Simulation summary

- the aqueous cleavage of the Cd-Se bond of Cd(OH)(H2O)2-SeH (a cluster model of CdSe) by HCl, 3 further explicit waters, etchant at 1 mol/L, its parts already together, a path on which the metal first binds the new group: B3LYP-D4/C-PCM (remark: this method missed its lab check; the metal has fewer neighbors than in many solids, so may react far more easily than its film; the metal may hold too few waters; ωB97M-V's barriers on metals are below measured ones) Gibbs energy rise at 25 °C (between the two points that set ωB97M-V's barrier) 59.5 kJ/mol
- the aqueous cleavage of the Ti-N bond of Ti(OOH)(OH)2-NHTi(OH)3 (a cluster model of titanium nitride in peroxide) by HCl, 3 further explicit waters, etchant at 1 mol/L, its parts already together, a path on which the metal first binds the new group: B3LYP-D4/C-PCM (remark: this method missed its lab check; rough, as its top isn't a saddle; the metal has fewer neighbors than in many solids, so may react far more easily than its film; the metal may hold too few waters; ωB97M-V's barriers on metals are below measured ones; forms with a further bridge, which can be much lower, were left out) Gibbs energy rise at 25 °C (between the two points that set ωB97M-V's barrier) 42.9 kJ/mol
- the aqueous oxidation of the Si-Sb bond of SiF3-SbH2 (a cluster model of antimony-doped silicon) by peracetic acid, 3 further explicit waters, etchant at 1 mol/L, multistep oxidation: B3LYP-D4/C-PCM (remark: this method missed its lab check) Gibbs energy rise at 25 °C (between the two points that set ωB97M-V's barrier) 29.7 kJ/mol
- oxidation of GeH(SiH₃)(OH)-SiH₃ (cluster model of SiGe) at the Ge-Si bond by CH₃CO₃H in the presence of HF in water, 3 extra explicit H2O, preassociated etchant at 1 mol/L, multistep oxidation: B3LYP-D4/C-PCM (remark: this method missed its lab check; ωB97M-V's barriers for Ge and SiGe are far above those from measured etch rates) Gibbs energy rise at 25 °C (between the two points that set ωB97M-V's barrier) 58.5 kJ/mol
- Si–H bond breaking in the silicon cluster model Si(SiH₃)F₂–H by the F⁻ anion and NH₄⁺ cation in aqueous solution, reactants plus 3 explicit H2O, preformed etchant complex conc. 1 M, associative mechanism: B3LYP-D4/C-PCM (remark: this method missed its lab check) Gibbs energy rise at 25 °C (between the two points that set ωB97M-V's barrier) 96.3 kJ/mol
- aqueous-phase scission of the Si-N linkage of the cluster Si(NHSiH₃)F₂-NHSiH₃ (model for Si3N4) by HO₂⁻, keeping the anion's O-O bond unbroken, 3 additional explicit H₂O, etchant at 1 mol L⁻¹, associative reaction path: B3LYP-D4/C-PCM (remark: this method missed its lab check; ωB97M-V's Si-N barriers are far below those from measured etch rates) Gibbs energy rise at 25 °C (between the two points that set ωB97M-V's barrier) 44.3 kJ/mol
- breaking of the silicon-silicon bond in Si(SiH₃)(OH)₂-SiH₃ (a molecular model of silicon) by the OH⁻ ion in water, 2 additional explicit H₂O, etchant at 1 mol L⁻¹, associative reaction path: B3LYP-D4/C-PCM (remark: this method missed its lab check) Gibbs energy rise at 25 °C (between the two points that set ωB97M-V's barrier) 58.8 kJ/mol
- Si–Si bond cleavage by aqueous NH₂O⁻ at the (100)-like SiH₂-Si edge site of the H-terminated Si10 cage cluster, 3 additional explicit H₂O, etchant at 1 mol L⁻¹, associative reaction path: B3LYP-D4/C-PCM (remark: this method missed its lab check) Gibbs energy rise at 25 °C (between the two points that set ωB97M-V's barrier) 50.6 kJ/mol
- Si-Si bond cleavage by aqueous HF in the SiF₃-Si(SiH₃)(GeH₃)₂ cluster model of SiGe, 3 additional explicit H₂O, etchant at 1 mol L⁻¹, associative reaction path: B3LYP-D4/C-PCM (remark: this method missed its lab check; B3LYP-D4 and ωB97M-V disagree, so the saddle may be misplaced; a lower path may exist) Gibbs energy rise at 25 °C (between the two points that set ωB97M-V's barrier) 119.5 kJ/mol
- H₃PO₄-aided aqueous reaction of water with the SiCN model cluster SiF₃-N(CH₃)₂ that breaks the Si–N bond, 3 additional explicit H₂O, etchant at 1 mol L⁻¹, associative reaction path: B3LYP-D4/C-PCM (remark: this method missed its lab check; rough, as its top isn't a saddle; ωB97M-V's Si-N barriers are far below those from measured etch rates) Gibbs energy rise at 25 °C (between the two points that set ωB97M-V's barrier) 70.4 kJ/mol
- breaking of the silicon-silicon bond in SiH₂(SiH₃)-SiH₃ (a molecular model of silicon) by the HF₂⁻ ion in water, 2 additional explicit H₂O, etchant at 1 mol L⁻¹, associative reaction path: B3LYP-D4/C-PCM (remark: this method missed its lab check) Gibbs energy rise at 25 °C (between the two points that set ωB97M-V's barrier) 115.4 kJ/mol
- aqueous H₂O₂ oxidation of Si–H in Si(OSiH₃)(SiH₃)₂-H with HCl present, a native-oxide-on-silicon cluster model, 3 extra explicit H2O, preassociated etchant at 1 mol/L, multistep oxidation: B3LYP-D4/C-PCM (remark: this method missed its lab check) Gibbs energy rise at 25 °C (between the two points that set ωB97M-V's barrier) 110.4 kJ/mol
- F⁻-mediated scission of the Si–O bond of Si(CF₃)(OH)₂-OSiH₃, a cluster model of a low-κ film or a silane monolayer, in water, 3 additional explicit H₂O, etchant at 1 mol L⁻¹, associative reaction path: B3LYP-D4/C-PCM (remark: this method missed its lab check) Gibbs energy rise at 25 °C (between the two points that set ωB97M-V's barrier) 63.8 kJ/mol
- the aqueous cleavage of the Si-O bond of Si(NH2)2(OH)-OSiH3 (a cluster model of silicon oxynitride) by OH⁻ with N(CH3)4⁺, 3 further explicit waters, etchant at 1 mol/L, its parts already together, associative path: B3LYP-D4/C-PCM (remark: this method missed its lab check) Gibbs energy rise at 25 °C (between the two points that set ωB97M-V's barrier) 61.3 kJ/mol
- the aqueous oxidation of the Ge-Ge bond of Ge(GeH3)(OH)2-GeH3 (a cluster model of germanium) by Br2, 3 further explicit waters, etchant at 1 mol/L, one-step oxidation: B3LYP-D4/C-PCM (remark: this method missed its lab check; ωB97M-V's barriers for Ge and SiGe are far above those from measured etch rates) Gibbs energy rise at 25 °C (between the two points that set ωB97M-V's barrier) 56.6 kJ/mol
- breaking of the silicon-silicon bond in SiH₂(OH)-SiH₃ (a molecular model of silicon) by the NH₂O⁻ ion in water, 3 additional explicit H₂O, etchant at 1 mol L⁻¹, associative reaction path: B3LYP-D4/C-PCM (remark: this method missed its lab check) Gibbs energy rise at 25 °C (between the two points that set ωB97M-V's barrier) 41.5 kJ/mol